Calculated properties

## initially bare Si(111), with adatoms and rest atoms (2×2), after adsorbing 7.8 HF per nm², removal of one surface atom as SiF2(g), 1.53 nm² cell
HSE06//r2SCAN+rVV10 results
remark: not checked against measurements; a rebuilt layer, which a real surface needn't reach; an upper bound
E_removal (easiest site found, any ligands from the surface): 1.26 eV

## (101)-oriented alpha-cristobalite SiO2 with a silanol number of 4.9 OH/nm2 (all single silanols), reaction O-SiH2Me* + H2O → O-SiHMe(OH)* + H2 (co-reactant's ligand exchange; following O-H* + SiH3Me → O-SiH2Me* + H2; the grafted Si is bonded to one O of the surface), simulation box cross-sectional area: 1.63 nm2
rev-vdW-DF2//r2SCAN+rVV10 results
remark: not checked against measurements
reactant Ead (negative for exothermic adsorption): -0.65 eV
E_rxn (non-interacting reactants to non-interacting products): -1.35 eV
reaction energy from isolated reactants to adsorbed products (before desorption): -1.42 eV
gaseous product desorption energy: 0.06 eV

## gallium nitride, K(Ga) center, charge 0, spin 1, about Cs symmetry, nucleus: K with 5 N at 2.35 to 3.05 Å, part of the defect, 2.35 Å from the atom with the most spin
r2SCAN on HSE06 geometries results
remark: the sign means little, as η is near 1
eQV_zz/h for the potassium-39 nucleus: 3.73 MHz

## 4H-SiC(0001), with one H on each top Si atom, band of the skeletal bend at N bonded to two C and Hf (mixed with the skeletal bend at Hf bonded to three N and Si; torsion of CH3 bonded to N; 2 modes per cell) at the reacting site after the step Si-H* + Hf(NMe2)4 → Si-Hf(NMe2)3* + HNMe2, 1.0 nm² cell
r2SCAN+rVV10 results
remark: not checked against measurements; the product may have lower forms; less sure, as it couples to atoms that were held
absolute IR intensity A per cell (E-field perpendicular to the surface): 0.0 km/mol

## Ta2AlC in P63/mmc, Sn migration by the vacancy mechanism, on Al's site, paired with a vacancy of Al
DFT (r2SCAN) results
remark: this method missed its lab check; diffusion in real samples may be far faster
equilibrium-vacancy diffusion activation energy with μ_Al set to bulk Al: 3.27 eV

## bare Ni(111), ordered monolayer of the alcohol C10H5F17O (R-OH → RO* + ½ H2, R = 1H,1H,2H,2H-perfluorodecyl), 2.75 molecules per nm², 1 per cell
optB88-vdW on rev-vdW-DF2 geometries results
remark: this kind of calculation missed its lab check; such changes were mostly too negative; noisy by about 0.05 eV
work function difference (coated minus uncoated): -0.15 eV

## amorphous Al2O3 with 7.2 OH per nm², surface O atom (bonded to H and Al, and to Zr of the adsorbate; 0.5 Å below the adsorbate-free surface's top heavy atom) beside reacted ZrCp(NMe2)3 (turned into C11H24N3Zr (with H from the slab, on O)), coverage 0.45 per nm²
r2SCAN on r2SCAN+rVV10 geometries results
remark: one small patch, and a learned potential made the glass; the surface is metastable, as it has a lower form; other products may be lower
O Bader charge (ground state): -1.42 e
net Bader charge of the core-ionized oxygen atom, core-hole charge included: -0.88 e

## excess chlorine atom in a-Ta75Si25, in one cell, at the highest saddle of the easiest endless path, with nearby atoms Ta 2.33, Ta 2.34, Ta 2.40, Ta 2.41, Ta 2.95 Å away, without zero-point energy
PBEsol on rescaled r2SCAN geometries results
remark: not checked against measurements; for H in metallic glasses such barriers are mostly above the measured ones; a learned potential made the glass
overall activation barrier per atom for permeation from Cl2 in the gas phase: 2.49 eV